compound & space group & system & method & remark & result \\
\hline
H out-diffusion at the Si-terminated tetragonal MoSi2(112) surface & - & the most weakly bound atom of an adsorbed layer of 9.7 H atoms/nm² (8 per cell), with the others left on the surface, from its most stable site up to 2.15 Å deep to that on the surface, no tunneling & rev-vdW-DF2 + harmonic transition-state theory & not checked against measurements & log10 of the rate constant in s⁻¹ (200 °C) 9.4; log10 of the rate constant in s⁻¹ (300 °C) 10.1; log10 of the rate constant in s⁻¹ (400 °C) 10.6 \\
cubic cobalt disilicide & Fm-3m & freestanding 1.23 nm thick membrane with (111) surface orientation, made, 12 atomic layers, both faces Si-terminated and cut 0.77 Å above the next Co layer & RPBE on rescaled r2SCAN geometries & not checked against measurements & excess energy over the bulk crystal (0 K) 0.173 eV/atom; excess energy per nominal surface area (0 K) 1.33 J/m² \\
gas-phase dissociative ionization e⁻ + TiF4(py) → TiF3(py)⁺ + F + 2 e⁻ & - & py: pyridine & B2GP-PLYP-D3(BJ)//ωB97X-D3(BJ) & not checked against measurements & thermochemical threshold energy at 0 K 11.89 eV \\
monoclinic indium gallium zinc oxide & P2/m & vacancy-silicon pair (Vac(Zn)–Si(Ga)), Ga and Zn ordered in rows, charge 0, spin 1/2, about C1 symmetry, nucleus: O with 2 Ga at 1.87 to 2.18 Å and 2 Zn at 2.01 to 2.03 Å, 2.54 Å from the atom with the most spin & PBEsol on HSE06 geometries & this charge is never the stable one & isotropic ¹⁷O hyperfine coupling a -4.43 MHz; axial ¹⁷O hyperfine coupling b (A∥ = a + 2b) -15.8 MHz; quadrupole coupling eQVzz/h of ¹⁷O -2.64 MHz; net spin on the atom (in its Voronoi cell) 0.095 electrons \\
bare Mo(110) & - & reaction Si(nPr)(OMe)3 → SiC5H13O2* + CH2O* + H* (in which further bonds part too; Si(nPr)(OMe)3 = trimethoxy(propyl)silane), 1.12 nm² cell & optB88-vdW//r2SCAN+rVV10 & r2SCAN+rVV10 missed its lab check on barriers & transition-state energy (relative to the separated reactants) -1.31 eV; largest barrier from a minimum on the path itself 0.62 eV \\
the reaction BCl* + H* → HCl* + B* on Cu(111) & - & - & optB88-vdW//rev-vdW-DF2 & not checked against measurements & reaction energy (each species adsorbed separately) 2.15 eV \\
Si(100)-(2×1):Cl with one Cl on each dimer atom & - & etch step (*Si)2SiCl2 + H(g) → (*Si)SiHCl2 + *Si• (H• breaking the Si-Si back bond; once the site has reacted with 1 Cl2), 1.18 nm² cell & RPBE//r2SCAN+rVV10 & not checked against measurements; includes the strain of a crowded layer & adsorption energy before reaction (negative if bound) -0.01 eV; reaction energy (from the separated reactants to the product) -2.21 eV \\
hydroxylated (-111) surface of monoclinic HfO2 with 2.3 terminal and 2.3 bridging OH groups per nm² & - & Cl atom (bonded to Hf of the surface; accepting an H bond from O) of reacted SiMe3Cl (split into C3H9Si (on O) and Cl (on Hf)), coverage 0.76 per nm² & PBEsol ΔSCF on r2SCAN+rVV10 geometries & not checked against measurements; other products may be lower & core-level Cl 2p3/2 binding-energy shift (relative to Cl bonded to Si in gaseous SiMe3Cl) -2.08 eV \\
pristine TiN (100) facet & - & surface Ti atom (bonded to 5 N, and to N of the adsorbate; 0.1 Å below the adsorbate-free surface's top heavy atom) beside intact adsorbed aniline, coverage 0.86 per nm² & PBEsol ΔSCF on r2SCAN+rVV10 geometries & its lab check passed, but had no case like this; its calibration, in a metal, may not carry over & core-level Ti 2p3/2 binding energy (from the Fermi level, calibrated to one measured line) 454.83 eV \\
a fault with a vector of about [0.44 -0.38 0.5], which began as the Ni-rich antiphase boundary on (2 1 0) with displacement vector 1/2[1 -1 1] in CsCl-type NiAl & - & - & r2SCAN & not checked against measurements; it slid to another displacement vector as it relaxed & antiphase boundary energy (at the chemical potential of elemental Al) 1.638 J/m² \\
reaction CFI(g) + e⁻ → CI⁺(g) + F(g) + 2e⁻ & - & - & CCSD(T)//ωB97X-D3(BJ) & - & thermochemical threshold energy at 0 K 13.25 eV \\
an extra Al atom in amorphous Ru37Ta37N26 & - & relaxed from the largest voids, mean over sites & r2SCAN & a learned potential made the glass & Bader charge of Al (at the easiest hop's saddle) 2.07 e; Bader volume of Al (at the easiest hop's saddle) 5.6 Å³; magnetic moment of Al (at the easiest hop's saddle) 0.0 μB; distance from Al to its nearest atom (at the easiest hop's saddle) 1.89 Å \\
a free-standing (11-20) film of 10 cation layers cut from wurtzite (P63mc) ZnO & - & with 1 × (O replaced by 2 F) on each face per 29 Å² cell & r2SCAN+rVV10 & not checked against measurements & change from the bulk in the spacing between cation layers 1 and 2 (counted from the surface, mean of both faces) 3.9 %; change from the bulk in the spacing between cation layers 2 and 3 (counted from the surface, mean of both faces) -3.0 %; change from the bulk in the spacing between cation layers 3 and 4 (counted from the surface, mean of both faces) 1.8 %; change from the bulk in the spacing between cation layers 4 and 5 (counted from the surface, mean of both faces) -1.1 %; change from the bulk in the spacing between cation layers 5 and 6 (counted from the surface, mean of both faces) 0.9 % \\
Co3 supported on (2×1)-reconstructed Si0.5Ge0.5(100) with a single H bonded to each atom of every surface dimer & - & lowest form found, including any reaction with the surface & PBEsol & the same calculation in r2SCAN+rVV10 missed its lab check; an atom lies within the surface; includes the cost of raising sunken adatoms to the surface; it reacts with the surface, and a lower structure may well be missing; its magnetic state differs between methods & binding energy per atom against isolated adatoms (positive if bound) 0.38 eV \\
molecular O2 at an interstitial site in a-In-Zn-O (In:Zn atomic ratio 1:3) & - & at a site beside a void where it rests at charge 0 as a triplet O2 molecule, with O bonded to no metal, and O bonded to Zn at 2.27 Å & r2SCAN & a learned potential made the glass; not checked against measurements, and a related check on crystals missed; one site in one model & transition level below conduction band (0/-1) 0.59 eV \\
gas-phase dissociative ionization e⁻ + Co(OMe) → Co⁺ + OCH3 + 2 e⁻ & - & - & B2GP-PLYP-D3(BJ)//ωB97X-D3(BJ) & not checked against measurements; a ground state's spin is unsure & thermochemical threshold energy at 0 K 10.00 eV \\
aqueous-phase [Y(C2H5O7P2)(OH)(H2O)6]− & - & dodecahedral, singlet, ligand bound by 1 phosphoryl O, protonated at alcohol O and phosphoryl O; ligand, in any protonation state: 1-hydroxyethane-1,1-diphosphonate & ωB97M-V/SMD//B3LYP-D4 with no outer waters & - & intrinsic atomic orbital charge on Y 1.37 e; intrinsic atomic orbital charge on the 1-hydroxyethane-1,1-diphosphonate ligand -2.40 e; mean intrinsic atomic orbital charge per water ligand 0.10 e; intrinsic atomic orbital charge on the hydroxide ligand -0.59 e; intrinsic atomic orbital charge on the most positive H 0.427 e \\
cubic (B1) GaN with 8.33% cation-site Be and 8.33% anion-site O substitution & - & stress-free, one quasi-random Ga44Be4N44O4 cell & PBEsol & not checked against measurements & lattice constant a 4.212 Å \\
unsupported 8-cation-layer ZrO2 (100) slab cleaved from the tetragonal P42/nmc phase & - & indexed on a 3.6 × 3.6 × 5.2 Å cell, with 1 HF taken up on each face per 37 Å² cell & one-shot HSE06 on r2SCAN+rVV10 orbitals and geometries & not checked against measurements & surface energy (mean of both faces, relative to the crystal and free HF at 0 K) 0.4 J/m²; energy relative to the bulk monoclinic (P21/c) phase and free HF at 0 K 210.6 meV per cation; energy of the crystal that it was cut from relative to the bulk monoclinic (P21/c) phase 96.6 meV per cation \\
intermediate of the gas-phase ligand exchange Ru(CH3)Cp(CO)2 + AlH3 → RuH(CH3)(CO)2 + AlH2Cp & - & singlet, with both the old and the new bonds & PW6B95-D3(BJ)//ωB97X-D3(BJ) & not checked against measurements & enthalpy at 298 K relative to the separated reactants -68.7 kJ/mol \\
amorphous oxide of indium and tungsten, metal atomic ratio 5:1 & - & - & r2SCAN & a learned potential made the glass; not checked against measurements & share of O atoms with coordination number 1 0 %; share of O atoms with coordination number 2 18 %; share of O atoms with coordination number 3 47 %; share of O atoms with coordination number 4 34 % \\
an isolated pair of neutral In and Sb atoms & - & lowest electronic state found, spin-unrestricted & scalar-relativistic MP2 & unlike r2SCAN's & net number of unpaired spins (2.2 Å apart) 0.00 \\
methylated amorphous SiO2 (a model of SiOCH), with 2.8 Si-CH3 and 1.4 OH per nm² & - & reaction OH* + AcOH → OAc* + H2O (AcOH = acetic acid), 1.45 nm² cell, gas at 10 Pa & transition-state theory on HSE06-D3(BJ)//r2SCAN+rVV10 & r2SCAN+rVV10 missed its lab check on sticking probabilities; a lower, reacted state exists; one patch of a glass that a learned potential made; the slab may have a lower form & Arrhenius activation energy of the reaction from the adsorbed state (250 °C) 0.82 eV; log10 of the rate constant of the reaction from the adsorbed state in s⁻¹ (250 °C) 3.8; log10 of the reverse rate constant in s⁻¹ (250 °C) 7.8; log10 of the reaction probability per collision (250 °C) -6.1 \\
wurtzite aluminium nitride & - & carbon interstitial defect (C(i)), net spin 1 μB at charge -1 and 0 μB at charge -2, in a metastable form at charge -1 & DD-r2SCAN & such values missed their lab check & emission width at 0 K (hole capture at charge -2) 0.62 eV \\